Crystal & Space group & Functional & Mean electron mass [electron masses] \\
\hline
monoclinic zinc chromium tungsten oxide Zn₂CrWO₆ & P2₁/c, #14 & r2SCAN+U & 1.00 \\
Fr2Be3S4 & Ibam & DFT-r2SCAN & 0.48 \\
rhombohedral zinc cobalt oxide Zn₅Co₁₉O₃₂ & R3m, #160 & r2SCAN+U & 1.30 \\
monoclinic manganese(II,III) oxide (Mn₃O₄) & C2/m, #12 & r2SCAN+U & 1.90 \\
tetragonal Ba₂Zn₂SbAsF₂ & P4mm, #99 & DFT-r2SCAN & 0.19 \\
monoclinic SrGeN₂ & C2/c, #15 & DFT-r2SCAN & 0.52 \\
Ca2BeSi2O7 & P-421m & DFT-r2SCAN & 0.53 \\
Ba2MnPtO6 & P-3m1 & r2SCAN+U & 3.90 \\
orthorhombic francium nickel gallium fluoride FrNiGaF₆ & Imma, #74 & r2SCAN+U & 0.54 \\
triclinic C₂₀H₁₃BrO₂S & P1̄, #2 & r2SCAN+rVV10 & 6.00 \\
tetragonal calcium magnesium zinc oxide CaMg₆ZnO₈ & P4/mmm, #123 & DFT-r2SCAN & 0.37 \\
tetragonal CuHgMnSnSe₄ & I4̄, #82 & r2SCAN+rVV10 & 0.82 \\
monoclinic Zn₂CoTeO₆ & C2/c, #15 & r2SCAN+U & 0.31 \\
triclinic C₇H₁₄ClNO₆ & P1̄, #2 & r2SCAN+rVV10 & 26.00 \\
BaSr2AgCl8 & P-1 & r2SCAN+rVV10 & 32.00 \\
rhombohedral strontium gallium tin oxide SrGa₂SnO₆ & R3̄, #148 & DFT-r2SCAN & 0.37 \\
triclinic barium bromide BaBr₄ & P1̄, #2 & r2SCAN+rVV10 & 2.60 \\
monoclinic Li₅NiSi₂O₈ & C2, #5 & r2SCAN+U & 13.00 \\
monoclinic rubidium neodymium protactinium sulfide Rb₂Nd₂PaS₆ & C2/m, #12 & r2SCAN+rVV10 & 1.30 \\
rhombohedral SrPu(BO₃)₂ & R3̄, #148 & DFT-r2SCAN & 45.00 \\
orthorhombic HfNAt & Pmmn, #59 & r2SCAN+rVV10 & 0.43 \\
triclinic KC₂O₄N₅·2H₂O & P1, #1 & r2SCAN+rVV10 & 5.70 \\
orthorhombic bismuth oxysulfide (Bi₂O₂S) & Pnnm, #58 & DFT-r2SCAN & 0.23 \\
Cs2SbHCl6 & Cm & r2SCAN+rVV10 & 0.87 \\